DFT results

Formula & Symmetry & Functional & Im(ñ) of the film at 365 nm & Refractive index n of the film at 365 nm \\
\hline
tetragonal Li$_3$CuZn$_2$Ge$_2$ & P-4m2 & r2SCAN, with independent particles & 3.80 & 2.34 \\
TaV2P6 & C2/m & r2SCAN, with independent particles & 2.41 & 4.19 \\
cubic ZrRu$_3$C & Pm-3m & r2SCAN, with independent particles & 4.62 & 4.25 \\
BaSb2 & P21/m & r2SCAN, with independent particles & 2.42 & 2.74 \\
Ni4Be2Si & I4/mmm & r2SCAN, with independent particles & 2.11 & 1.92 \\
hexagonal tantalum heminitride & P-31m & r2SCAN, with independent particles & 2.69 & 3.00 \\
orthorhombic nickel(IV) oxide & Pnnm & r2SCAN, with independent particles & 2.64 & 2.73 \\